Simulation summary

With DFT (r2SCAN), we obtain for a neutral silicon-on-germanium antisite in ordered Sn0.25Ge0.125Si0.625 in Cmm2, no. 35 (relative to the pure elements, supercell of 32 atoms) a ΔE_f of 0.10 eV.

Calculations on a neutral yttrium-on-indium antisite in Y3PdAuAgIn3 in P3, no. 143 (relative to the pure elements, supercell of 27 atoms) with DFT (r2SCAN) yield a ΔE_f of 0.92 eV.

Calculations on a neutral antimony-on-indium antisite (site 1 of 4) in In4Ga2AsSb5 in P3m1, no. 156 (relative to the pure elements, supercell of 36 atoms) with PET-OMat-S (machine-learned potential) yield a ΔE_f of 1.21 eV.

Calculations on a neutral rhodium vacancy in La3Rh2In3 in P-1, no. 2 (relative to the pure elements, supercell of 32 atoms) with r²SCAN+SOC (remark: doubtful: it includes the strain energy of another functional's geometry) yield a ΔE_f of 1.57 eV.

Calculations on a neutral zinc vacancy (site 3 of 3) in MgAu6Zn5 in C2/m, no. 12 (relative to the pure elements, supercell of 24 atoms) with r²SCAN+D3(BJ) yield a ΔE_f of 0.74 eV.

With hybrid DFT (HSE06), we obtain for the neutral oxygen interstitial in ordered Ga0.7Al0.3 in P-1, no. 2 (Ga-rich limit, 30-atom supercell) (remark: doubtful: it includes the strain energy of another functional's geometry) a ΔE_f of -2.69 eV.

With DFT-PBEsol, we obtain for a neutral zinc vacancy (site 4 of 4) in LaAg4Zn8 in C2/m, no. 12 (relative to the pure elements, supercell of 26 atoms) a ΔE_f of 0.82 eV.

Calculations on a neutral Ag-on-Al antisite (5-fold site) in BaAgAl3 in I4mm (25-atom cell, from the pure elements) with DFT (r2SCAN) yield a ΔE_f of 0.00 eV.

Calculations on a neutral oxygen vacancy (2-fold site) in K2UO4 in I4/mmm, no. 139 (relative to the pure elements, supercell of 35 atoms) with SevenNet-0 (machine-learned potential) yield a ΔE_f of 3.71 eV.

With r²SCAN+rVV10, we obtain for a neutral Se-on-W antisite in WSSe in Pnnm (24-atom cell, from the pure elements) (remark: doubtful: it includes the strain energy of another functional's geometry) a ΔE_f of 5.87 eV.

With optB88-vdW, we obtain for a neutral native sulfur interstitial in Tl2Au4S3 in Pmmn, no. 59 (relative to the pure elements, supercell of 36 atoms) (remark: doubtful: it includes the strain energy of another functional's geometry) a ΔE_f of 0.57 eV.

With DFT-PBEsol, we obtain for a neutral calcium vacancy in Ca2Cu3ZnGe4 in P-4m2, no. 115 (relative to the pure elements, supercell of 30 atoms) a ΔE_f of 3.52 eV.